DFT results

| Formula | Symmetry | System | Method | Remark | Result |
|---|---|---|---|---|---|
| orthorhombic Ni3Cu2Ge | Cmmm, no. 65 | - | PBEsol | - | lattice constant a 3.675 Å; lattice constant b 10.83 Å; lattice constant c 3.350 Å; density 9.363 g/cm³; mean distance to the nearest neighbour 2.451 Å |
| tetragonal InAl2P2As | I-4m2, no. 119 | -3% biaxial strain in the (110) plane | r2SCAN+D4 | - | volume 22.0 Å³/atom |
| tetragonal BaClBr | P4/nmm, no. 129 | - | PBEsol | - | calculated band gap 4.66 eV |
| orthorhombic AlB4N5 | Imm2, no. 44 | - | GFN1-xTB (tight binding) | doubtful | hole mass (harmonic mean over directions) 1.811 m_e |